B2LiRu2 [I4/mmm] by r2SCAN meta-GGA → largest local moment 0.22 μB, saturation magnetization 0.08 T, magnitude of the spin polarization at the Fermi level 1 %, min(E_non-FM) − E_FM -0.2 meV per magnetic atom
AuLaO3 [Pbcm] by r2SCAN meta-GGA → formation energy per atom -2.09 eV/atom
monoclinic MoO4Rb2 by r2SCAN+rVV10 → bulk modulus 30 GPa
Cs3O3Rh [P-1] by r2SCAN meta-GGA (remark: the magnetic order is undecided) → largest local moment 0.99 μB, min(E_non-FM) − E_FM 1 meV per magnetic atom
AuF6FeK2 [Fm-3m], transition: Néel by r2SCAN+U fit to orders → θ_CW (fit to energies of magnetic configurations) -114 K, magnon bandwidth from energy mapping 10 meV, magnon velocity from energy mapping 6.4 km/s
CNORe [P3m1] by r2SCAN meta-GGA → V/N 12.9 Å^3/atom
La2DyCuS5 [Cmc21] by DFT (PBE) → mass per unit volume 5.54 g/cm³, energy above the lowest-energy combination of other phases 0 meV atom⁻¹, total density of states (TDOS) at E_F 0.05 per eV per atom
β-O8P2Pb3 by r2SCAN+rVV10 → mass per unit volume 7.78 g/cm³, energy above the lowest-energy combination of other phases 5 meV atom⁻¹, cohesion energy 5.12 eV/atom [experiment: O8P2Pb3 (low-temperature monoclinic, C2/c): density 7.38 g/cm³ (single crystal, directly measured density)]
AlBi2FeO6 [Pc] by r2SCAN+U → magnetization M 0.00 μ_B/atom
Bi3NaO6 [C2/m] by HSE06 hybrid DFT → calculated smallest direct band-gap energy E_g,dir 2.54 eV
CsF5Si [Cmc2_1] by DFT (PBE) → mass per unit volume 3.21 g/cm³, energy above the lowest-energy combination of other phases 17 meV atom⁻¹, cohesion energy 4.72 eV/atom
InMo3Se3 [P6_3/m] by r2SCAN meta-GGA → mass per unit volume 6.66 g/cm³, energy above the lowest-energy combination of other phases -4 meV atom⁻¹, cohesion energy 4.36 eV/atom